First-principles data

We ran DFT-r2SCAN on MgIrF6 (P312) and found that its band gap pressure coefficient is -2.3 meV/GPa, its computed band gap volume deformation potential is 0.16 eV, its computed volume deformation potential of the minimum direct band gap is 0.05 eV, its fractional change in magnetic moment per fractional change in volume is 0.05 and its bulk modulus B is 70.1 GPa.
When cubic Cr3B7O13Br boracite is calculated with r2SCAN+U, the band gap pressure coefficient is 16.8 meV/GPa, the computed band gap volume deformation potential is -2.84 eV, the computed volume deformation potential of the minimum direct band gap is -3.00 eV, the fractional change in magnetic moment per fractional change in volume is 0.10 and the bulk modulus B is 169 GPa.
We ran DFT-r2SCAN on Ba3Ga2SnO8 (No. 164) and found that its band gap pressure coefficient is 68.9 meV/GPa, its computed band gap volume deformation potential is -7.24 eV, its computed volume deformation potential of the minimum direct band gap is -6.77 eV and its bulk modulus B is 105 GPa.
We ran r2SCAN+U+rVV10 on C14H28CoN2O12 (No. 2) and found that its band gap pressure coefficient is -104 meV/GPa, its computed band gap volume deformation potential is 1.92 eV, its computed volume deformation potential of the minimum direct band gap is 1.75 eV, its fractional change in magnetic moment per fractional change in volume is 0.00 and its bulk modulus B is 18.4 GPa.
When Ca2CoSi2O7 (No. 113) is calculated with r2SCAN+U, the band gap pressure coefficient is 0.2 meV/GPa, the computed band gap volume deformation potential is -0.02 eV, the computed volume deformation potential of the minimum direct band gap is 0.06 eV, the fractional change in magnetic moment per fractional change in volume is 0.02 and the bulk modulus B is 96.7 GPa.
When Rb2Sr2(CO3)3 (No. 199) is calculated with DFT-r2SCAN, the band gap pressure coefficient is 143 meV/GPa, the computed band gap volume deformation potential is -6.64 eV, the computed volume deformation potential of the minimum direct band gap is -6.62 eV and the bulk modulus B is 46.4 GPa.
We ran DFT-r2SCAN on BaSrRu2O8 (No. 148) and found that its band gap pressure coefficient is -6.6 meV/GPa, its computed band gap volume deformation potential is 0.29 eV, its computed volume deformation potential of the minimum direct band gap is 0.29 eV, its fractional change in magnetic moment per fractional change in volume is 0.04 and its bulk modulus B is 43.7 GPa.
We ran DFT-r2SCAN on NaBaB9O15 (No. 161) and found that its band gap pressure coefficient is 76.9 meV/GPa, its computed band gap volume deformation potential is -3.71 eV, its computed volume deformation potential of the minimum direct band gap is -3.71 eV and its bulk modulus B is 48.3 GPa.
We ran r2SCAN+U on Fe2VO4 (No. 12) and found that its band gap pressure coefficient is -7.3 meV/GPa, its computed band gap volume deformation potential is 1.40 eV, its computed volume deformation potential of the minimum direct band gap is 0.93 eV, its fractional change in magnetic moment per fractional change in volume is 0.22 and its bulk modulus B is 191 GPa.
When BaHfSe3 (C2/c) is calculated with r2SCAN+rVV10, the band gap pressure coefficient is -117 meV/GPa, the computed band gap volume deformation potential is 4.80 eV, the computed volume deformation potential of the minimum direct band gap is 4.80 eV and the bulk modulus B is 41.1 GPa.
We ran r2SCAN+rVV10 on CsZnBr3 (No. 12) and found that its band gap pressure coefficient is -33.0 meV/GPa, its computed band gap volume deformation potential is 0.43 eV, its computed volume deformation potential of the minimum direct band gap is 0.43 eV and its bulk modulus B is 13.0 GPa.
When BiNiIn2S6 (No. 11) is calculated with r2SCAN+rVV10, the band gap pressure coefficient is -19.8 meV/GPa, the computed band gap volume deformation potential is 0.75 eV, the computed volume deformation potential of the minimum direct band gap is -0.43 eV, the fractional change in magnetic moment per fractional change in volume is 0.73 and the bulk modulus B is 37.8 GPa.
We ran DFT-r2SCAN on FeAu2CrS4 (No. 164) and found that its band gap pressure coefficient is -54.9 meV/GPa, its computed band gap volume deformation potential is 4.44 eV, its computed volume deformation potential of the minimum direct band gap is 4.44 eV, its fractional change in magnetic moment per fractional change in volume is 0.65 and its bulk modulus B is 80.7 GPa.
When SrCa2Sc6O12 (No. 147) is calculated with DFT-r2SCAN, the band gap pressure coefficient is 34.3 meV/GPa, the computed band gap volume deformation potential is -5.42 eV, the computed volume deformation potential of the minimum direct band gap is -5.42 eV and the bulk modulus B is 158 GPa.
We ran DFT-r2SCAN on Ba5Zr2N6 (No. 2) and found that its band gap pressure coefficient is 58.8 meV/GPa, its computed band gap volume deformation potential is -3.49 eV, its computed volume deformation potential of the minimum direct band gap is -3.69 eV and its bulk modulus B is 59.4 GPa.
When CsVO(SO4)2 (P21/c) is calculated with DFT-r2SCAN, the band gap pressure coefficient is 40.5 meV/GPa, the computed band gap volume deformation potential is -0.97 eV, the computed volume deformation potential of the minimum direct band gap is -0.96 eV and the bulk modulus B is 23.9 GPa.